{"formula": "Ag-Ga compound AgGa5", "sg": "P4/mmm, #123", "xc": "r²SCAN", "ρλ along the worst axis [×10⁻¹⁶ Ω m²]": 10.1}
{"formula": "holmium nickel silicide Ho2Ni3Si5", "sg": "Ibam, #72", "xc": "r²SCAN", "ρλ along the worst axis [×10⁻¹⁶ Ω m²]": 36.3}
{"formula": "Ca-Cu-In compound Ca11Cu4In9", "sg": "Cmmm, #65", "xc": "r²SCAN", "ρλ along the worst axis [×10⁻¹⁶ Ω m²]": 56.4}
{"formula": "orthorhombic Ba2HoCu3O7", "xc": "r²SCAN", "ρλ along the worst axis [×10⁻¹⁶ Ω m²]": 313}
{"formula": "europium palladium copper phosphide EuPdCuP2", "sg": "I-4m2, #119", "xc": "r²SCAN", "ρλ along the worst axis [×10⁻¹⁶ Ω m²]": 19.5, "spin polarisation of the current [%]": -25}
{"formula": "Cr-Pd-Cu compound CrPd3Cu", "sg": "C2/c, #15", "xc": "r²SCAN", "ρλ along the worst axis [×10⁻¹⁶ Ω m²]": 21.8}
{"formula": "Pd-In-Bi compound Pd6InBi", "sg": "P4/mmm, #123", "xc": "r²SCAN", "ρλ along the worst axis [×10⁻¹⁶ Ω m²]": 46.5}
{"formula": "Rh-Pt-Zn compound RhPt2Zn5", "sg": "I4/mmm, #139", "xc": "r²SCAN", "ρλ along the worst axis [×10⁻¹⁶ Ω m²]": 13.7}
{"formula": "Hf-Rh-In compound HfRhIn5", "sg": "P4/mmm, #123", "xc": "r²SCAN", "ρλ along the worst axis [×10⁻¹⁶ Ω m²]": 26.6}
{"formula": "yttrium silver germanide Y2AgGe3", "sg": "Fmmm, #69", "xc": "r²SCAN", "ρλ along the worst axis [×10⁻¹⁶ Ω m²]": 39.5}
{"formula": "scandium tin germanide Sc5SnGe2", "sg": "I4/mcm, #140", "xc": "r²SCAN", "ρλ along the worst axis [×10⁻¹⁶ Ω m²]": 35.8, "spin polarisation of the current [%]": 16}
{"formula": "Ni6Si2P", "sg": "P-62m, #189", "xc": "r²SCAN", "ρλ along the worst axis [×10⁻¹⁶ Ω m²]": 23.8}
{"formula": "ZrAg2", "sg": "I4/mmm", "xc": "r²SCAN", "ρλ along the worst axis [×10⁻¹⁶ Ω m²]": 46.4}
{"formula": "zirconium aluminum telluride Zr6AlTe2", "sg": "P-62m, #189", "xc": "r²SCAN", "ρλ along the worst axis [×10⁻¹⁶ Ω m²]": 36.4}
{"formula": "Mn-Fe compound MnFe2", "sg": "Cmcm, #63", "xc": "r²SCAN", "ρλ along the worst axis [×10⁻¹⁶ Ω m²]": 98.6}
{"formula": "Sc-Hf-Ir compound Sc2HfIr2", "sg": "P-3m1, #164", "xc": "r²SCAN", "ρλ along the worst axis [×10⁻¹⁶ Ω m²]": 15.1}
{"formula": "hafnium titanium indium carbide HfTiInC", "sg": "P-3m1, #164", "xc": "r²SCAN", "ρλ along the worst axis [×10⁻¹⁶ Ω m²]": 83.9}
{"formula": "Sc2ZrIr3", "sg": "P4/mmm", "xc": "r²SCAN", "ρλ along the worst axis [×10⁻¹⁶ Ω m²]": 25.8}
{"formula": "Sr2ZnSn3", "sg": "P63/mmc", "xc": "r²SCAN", "ρλ along the worst axis [×10⁻¹⁶ Ω m²]": 217}
{"formula": "Ta-Pd compound TaPd5", "sg": "Cmmm, #65", "xc": "r²SCAN", "ρλ along the worst axis [×10⁻¹⁶ Ω m²]": 26.3}
{"formula": "V6ZnGa2", "sg": "P-1", "xc": "r²SCAN", "ρλ along the worst axis [×10⁻¹⁶ Ω m²]": 41.6}
{"formula": "erbium molybdenum carbide ErMoC2", "sg": "Pnma, #62", "xc": "r²SCAN", "ρλ along the worst axis [×10⁻¹⁶ Ω m²]": 26.9}
{"formula": "Sr-Rh-Zn compound Sr2Rh2Zn15", "sg": "R-3m, #166", "xc": "r²SCAN", "ρλ along the worst axis [×10⁻¹⁶ Ω m²]": 21.0}
{"formula": "permingeatite (Cu3SbSe4)", "xc": "r²SCAN", "ρλ along the worst axis [×10⁻¹⁶ Ω m²]": 73.3}
{"formula": "bismuth gold selenide Bi2AuSe2", "sg": "P21/m, #11", "xc": "r²SCAN+rVV10", "ρλ along the worst axis [×10⁻¹⁶ Ω m²]": 158}
{"formula": "La8PtIn2", "sg": "C2/m", "xc": "r²SCAN", "ρλ along the worst axis [×10⁻¹⁶ Ω m²]": 38.8}
{"formula": "UIrSi", "sg": "Pnma", "xc": "r²SCAN", "ρλ along the worst axis [×10⁻¹⁶ Ω m²]": 114}
{"formula": "lanthanum palladium scandium sulfide LaPdScS3", "sg": "P21/m, #11", "xc": "r²SCAN", "ρλ along the worst axis [×10⁻¹⁶ Ω m²]": 416}
{"formula": "Sr2MgPd4In3", "sg": "P-4m2", "xc": "r²SCAN", "ρλ along the worst axis [×10⁻¹⁶ Ω m²]": 23.6}
{"formula": "magnesium palladium antimonide Mg4Pd15Sb", "sg": "P4/mmm, #123", "xc": "r²SCAN", "ρλ along the worst axis [×10⁻¹⁶ Ω m²]": 17.6}
{"formula": "Mg5ZnIn2", "sg": "I4/mmm", "xc": "r²SCAN", "ρλ along the worst axis [×10⁻¹⁶ Ω m²]": 13.4}
{"formula": "yttrium vanadium oxide Y6VO12", "sg": "R-3, #148", "xc": "r²SCAN", "ρλ along the worst axis [×10⁻¹⁶ Ω m²]": 105, "spin polarisation of the current [%]": -100}